DFT results

Crystal  Space group  Method  Reflectance (λ = 450 nm) [%]  Reflectance (λ = 550 nm) [%]  Reflectance (λ = 633 nm) [%]  Reflectance (λ = 650 nm) [%]
copper silver selenide (AgCuSe)  C2/m, No. 12  DFT-r2SCAN  35  31  34  36
SrGa4Sn4  P42/nmc  DFT-r2SCAN  76  76  77  77
Sr3YTe4  Cmmm, No. 65  r2SCAN+rVV10  21  15  12  12
MoNiIr2  I4/mmm, No. 139  DFT-r2SCAN  67  62  60  60
hexagonal Sc3In  P6_3/mmc, No. 194  DFT-r2SCAN  42  49  52  54
La4YAg  P4/mmm, No. 123  DFT-r2SCAN  60  63  63  64
Y3Mg8  R-3m  DFT-r2SCAN  58  60  59  59
Ho6Ni2Ga  Immm, No. 71  DFT-r2SCAN  50  55  57  58
Zr3BP  Cmcm  DFT-r2SCAN  45  48  51  51
Ta4AlC3 MAX phase  -  DFT-r2SCAN  54  59  56  56
LaPt4In4  P6_3/mmc, No. 194  DFT-r2SCAN  48  50  55  57
NbRuRhSn  I-4m2, No. 119  DFT-r2SCAN  57  55  55  54
AgSn2SeS3  R-3m  r2SCAN+rVV10  28  28  29  29
Zr3IrPdAuZn3  P-6, No. 174  DFT-r2SCAN  55  56  55  55
Ca3Pd4P4  Immm, No. 71  DFT-r2SCAN  36  37  41  41
vanadium diantimonide (VSb2)  I4/mcm, No. 140  DFT-r2SCAN  57  55  54  53